First-principles data

* AsH$_2$O$_6$PZr in #143: DFT (LDA) computed bandgap 4.67 eV